one added water molecule (whole or as two hydroxyls) in amorphous Ga-Zn oxide (Ga:Zn = 1:1), at a site beside a void where it rests at charge 0 as two hydroxyls, with O bonded to Zn at 1.96 Å, Zn at 2.02 Å, Zn at 2.14 Å, and O bonded to Zn at 1.95 Å, Zn at 1.99 Å, Zn at 2.35 Å
functional: HISS
remark: a learned potential made the glass; not checked against measurements, and a related check on crystals missed; one site in one model
total energy of the two-hydroxyl configuration minus that of the molecular configuration: -0.23 eV

gas-phase reaction Al(CH3CH(CH2)CH3)2(N(CH3)2) → Al(CH3CH(CH2)CH3)(N(CH3)2)(CH3) + CH3CHCH2
functional: ωB97M(2)//PBE0-D3(BJ)
remark: not checked against measurements
enthalpy of reaction at 298 K: 80.8 kJ mol⁻¹

Al3Y in P63/mmc
functional: RPBE
remark: not checked against measurements
energy of formation of a Schottky defect per formula unit in the dilute limit: 5.92 eV
antisite pair formation energy (non-interacting defects): 4.03 eV
Al Frenkel defect formation energy per pair, non-interacting limit: 4.49 eV
Y Frenkel defect formation energy per pair, non-interacting limit: 6.27 eV

underdense amorphous InGaZnO₄ of density 4.75 g/cm³, In atom (bonded to 6 O at 2.09 to 2.48 Å), defect-free, quenched sample 2
functional: r2SCAN meta-GGA
remark: such values missed their lab check, which had only other elements; a learned potential made the glass
¹¹⁵In quadrupole coupling C_Q (eQV_zz/h): -214 MHz
η (EFG): 0.82

gas-phase reaction GaCl2(OMe) → GaCl(OMe) + Cl
functional: a collision-limit estimate on ωB97M-V//PBE0-D3(BJ)
remark: not checked against measurements
log10(k∞,max/s⁻¹) at 200 °C: -28.0
log10(k∞,max/s⁻¹) at 300 °C: -20.2
log10(k∞,max/s⁻¹) at 400 °C: -14.6

3C-SiC (F-43m) with B on 3.7% of the C sites (1.8×10²¹ cm⁻³), periodic array of neutral dopants, at the undoped r2SCAN lattice, no spin-orbit coupling
functional: TASK on r²SCAN geometries
remark: not checked against measurements; its carriers are neither clearly free nor bound
dopant-induced CB edge shift (host-core reference): 0.082 eV
Bloch spectral weight of the CB edge: 99 %
B-projected weight of the conduction-band edge: 1.4 %
E_c(minority spin) − E_c(majority spin): 0.007 eV

SiH3Br adsorbed on Si-terminated ZrSi2(021) (axes c < a < b)
functional: detailed balance with unit sticking on r²SCAN+rVV10//rev-vdW-DF2
remark: the same calculation in rev-vdW-DF2 missed its lab check on binding energies
log10 of the rate constant for desorption in s⁻¹ at 200 °C: 10.9
log10 of the rate constant for desorption in s⁻¹ at 300 °C: 11.8
log10 of the rate constant for desorption in s⁻¹ at 400 °C: 12.3

wurtzite GaN, H–Li complex (Hᵢ–Li(Ga)), net spin 1 μB at charge 0 and 0 μB at charge -1
functional: HSE06 hybrid DFT
remark: such barriers missed their lab check, and real ones can be far lower
electron capture barrier E_b (classical, CCD, initial charge state q = 0): 1.20 eV

Ta at the coincidence-site-lattice interface Ru(0001)/β-Si₃N₄(0001), one solute atom per 1.58 nm², matched at 25:3 surface cells, rotated by 30°, Si3N4 strained by 2.6% and 2.6%
functional: r2SCAN meta-GGA
remark: this method missed its lab check; an idealized interface, with no sites tried inside the Si3N4; includes a transfer of charge that parted faces wouldn't have
Rice-Wang ΔW_sep per solute, solute retained on the cleaved Si₃N₄ surface (< 0 embrittling): 2.00 eV
ΔW_sep/A, solute on the Si₃N₄ fracture surface: 0.20 J/m2

4H-Ag, (0001) top surface, current in that plane and perpendicular to [11-20], single crystal with fully diffuse surfaces
functional: r²SCAN + a Boltzmann size-effect model
ρ_film (5 nm, 295 K): 8.02 μΩ·cm
ρ_film (10 nm, 295 K): 5.34 μΩ·cm
ρ_film (20 nm, 295 K): 3.80 μΩ·cm

β-Si₃N₄ in P6₃/m, Re incorporated on the Si sublattice (ReSi), net spin 0 μB at charge -1 and 1 μB at charge -2, in a metastable form at charge -1
functional: DD-r²SCAN
remark: one charge is never the lowest (negative U); such values missed their lab check
vertical emission energy for radiative electron capture at charge state -1: 3.04 eV
vertical photoionization energy for electron emission from charge state -2: 4.84 eV
vertical emission energy for recombination of a valence band hole with the defect in charge state -2: 2.11 eV
E_abs for hole photoemission to the valence band from q = -1 (vertical): 3.91 eV

α-cristobalite SiO2(101) with 4.9 single silanols per nm², surface O atom (bonded to Si, and to Hf of the adsorbate; 0.4 Å below the adsorbate-free surface's top heavy atom) beside the adsorbed product of the step O-Hf(C5H5)(NMe2)2* + NH3 → O-Hf(C5H5)(NH2)(NMe2)* + HNMe2 (earlier: HfCp(NMe2)3 binds at O-H and loses NMe2 as HNMe2), coverage 0.61 per nm²
functional: r²SCAN+rVV10
remark: the product may have lower forms
O-Si bond distance: 1.60 angstrom
O(surface)-Hf(adsorbate) bond distance: 1.95 angstrom

surface reaction TiCl₃* → TiCl₂* + Cl* on the Al-terminated γ-TiAl(110) surface
functional: optB88-vdW//rev-vdW-DF2
remark: the same calculation in rev-vdW-DF2 missed its lab check
activation energy from the adsorbed reactant: 0.39 eV

*C₂H₅ → *CH₃ + *CH₂ on the Si-terminated (111) facet of C54-TiSi₂
functional: RPBE//rev-vdW-DF2
activation energy from the adsorbed reactant: 2.01 eV

amorphous In-Ga-Zn-O (In:Ga:Zn = 1:3:6), O atom (bonded to 1 Ga and 3 Zn; 3.05 Å from the defect) at interstitial H (charge -1; as H on metal; nearest metals Ga at 1.6 Å, Zn at 2.0 Å, Zn at 2.1 Å, Zn at 3.2 Å and Zn at 3.3 Å)
functional: LAK on r²SCAN geometries
remark: such values missed their lab check; a learned potential made the glass; usually not the lowest form at this charge
¹⁷O quadrupolar coupling constant C_Q: 2.44 MHz

gas-phase dissociation RhMe2 → RhMe + CH3
functional: PBE0-D3(BJ)//ωB97X-D3(BJ)
remark: not checked against measurements; a ground state's spin is unsure
bond dissociation energy (BDE) at 0 K: 2.31 eV

h-BN-like ZnO with 16.7% Mg substitution on the cation sublattice, layers constrained to be planar, clamped to the wurtzite phase's (0001) plane at -2% biaxial strain, one quasi-random Zn40Mg8O48 cell
functional: DFT-LDA
remark: not checked against measurements
energy above the wurtzite film: 346.1 meV per formula unit

the reaction SiF2CH3* → CH3* + SiF2* on Si-terminated tetragonal WSi2(112)
functional: harmonic transition-state theory on rev-vdW-DF2
remark: this method missed its lab check on barriers; only an estimate, as no saddle converged
log10(k_1/s⁻¹), forward step, T = 200 °C: 2.4
log10(k_1/s⁻¹), forward step, T = 300 °C: 4.1
log10(k_1/s⁻¹), forward step, T = 400 °C: 5.2
log10 of the backward rate constant in site⁻¹ s⁻¹ at 300 °C and unit coverages: 3.0

La-doped wurtzite Al₀.₆₇Sc₀.₃₃N with La on 12.5% of cation sites, stress-free, one quasi-random Al26Sc16La6N48 cell
functional: HSE06 hybrid DFT
remark: this method missed its lab check
calculated VBM–CBM gap (counting any defect levels): 3.7 eV

beta-Ga2O3 in C2/m, interstitial N, net spin 1 μB at charge +4 and 0 μB at charge +3
functional: r2SCAN meta-GGA
remark: the same atoms are lower as another defect; one charge would lose its carrier to a band; this method missed its lab check
(4+/3+) charge transition level above the VBM: -0.47 eV
(4+/3+) charge transition level below the CBM: 3.49 eV

Rh(C2H4)2 adsorbed on Rh(211)
functional: RPBE//rev-vdW-DF2
remark: the same calculation in rev-vdW-DF2 missed its lab check; a pose with a barely broken bond is lower; some starts fell apart, so it may be short-lived
energy of formation from Rh(s), CH₄(g) and H₂(g): 3.82 eV

sinoite (Si₂N₂O), N–N complex (NO–NO), charge +2, C1 but nearly Cs symmetry, local vibrational mode: the highest of 2, mainly a stretch of N-N
functional: r2SCAN meta-GGA
remark: its lab check passed, but had no case like this
change in harmonic vibrational wavenumber upon ¹⁵N labeling of both ¹⁴N atoms in the defect: -46.5 cm⁻¹

Cl-Si(100) surface (2×1, 1 Cl on each dimer atom), etch step (*Si)2(*SiCl)Si• + CHF3(g) → (*Si)2(*SiCl)SiF + CHF2(g) (the dangling bond taking F from CHF3), 1.18 nm² cell
functional: transition-state theory on rev-vdW-DF2//r²SCAN+rVV10
remark: r2SCAN+rVV10 missed its lab check on barriers; semilocal DFT tends to lower or remove radicals' barriers
log₁₀ of the barrier-crossing rate (s⁻¹ per free site) from the gas phase at 25 °C and 1 Torr: -7.0
log₁₀ of the barrier-crossing rate (s⁻¹ per free site) from the gas phase at 250 °C and 1 Torr: -2.8
log₁₀ of the barrier-crossing rate (s⁻¹ per free site) from the gas phase at 600 °C and 1 Torr: -0.3
log₁₀[k(25 °C)/s⁻¹] for reaction from the adsorbed complex: 0.9
log₁₀[k(250 °C)/s⁻¹] for reaction from the adsorbed complex: 6.0

amorphous In-Ga-Zn-O (In:Ga:Zn = 1:4:1), In atom (bonded to 5 O; 2.62 Å from the defect) at interstitial H (charge +1; as a hydroxyl; nearest metals Ga at 2.4 Å, Ga at 2.6 Å, In at 2.6 Å, Ga at 2.8 Å and Ga at 2.9 Å)
functional: r2SCAN meta-GGA
remark: not checked against measurements; a learned potential made the glass; includes a lasting rearrangement of the glass; without the cell's charged background, about 0.2 eV higher per unit of positive charge; with the core hole its sign may differ
initial-state indium 1s core-electron binding energy minus its mean value in the film without defects: 0.04 eV
change in the atom's initial-state In 1s binding energy on introducing the defect: -0.25 eV